* alpha-MgCl2 (R-3m, no. 166), +1.2% biaxial strain in the (0001) plane: HSE06@PBE calculated direct gap Eg,dir 6.784 eV [measured: unstrained MgCl2 (R-3m): band gap = 9.2 eV]
* rhombohedral Li4PCl (R-3m, no. 166), +2% biaxial strain in the (0001) plane, other dimensions held: revPBE+D3(BJ) CBM effective mass 0.37 m_0
* Al3B5N8 (Imm2), at 3 GPa: PBE+D3(BJ) mass per unit volume 2.986 g/cm³, avg. NN distance rNN 1.575 Å, minimum first-shell coordination distance d_min of Al 1.686 Å, longest Al bond length in the first coordination shell 1.773 Å, (V − V0)/V0 -17.83 %
* orthorhombic Ti3MoN4 (Cmmm, no. 65): PET-OMat-S (machine-learned potential) lowest optical-branch frequency at the BZ center (negative for an imaginary mode) -187.6 cm⁻¹
* tetragonal Ga2Al3As5 (I-4m2, no. 119), at 6 GPa: GFN1-xTB (tight binding) mean atomic volume 20.9 Å^3/atom
* tetragonal Sr2TiZrO6 (P4/mmm, no. 123), at 6 GPa: PBEsol length of lattice vector a 5.594 Å, lattice constant c 3.990 Å, mass per unit volume 5.457 g/cm³, avg. NN distance rNN 2.115 Å, minimum first-shell coordination distance d_min of Sr 2.797 Å, longest Sr bond length in the first coordination shell 2.810 Å
* orthorhombic Fe3PtB2 (Fmm2, no. 42): PBEsol E_form -0.25 eV/atom
* rhombohedral PtNi2TeO6 (R3, no. 146), -2.4% uniaxial strain along [11-20]: PBE magnetization M 0.40 μB per atom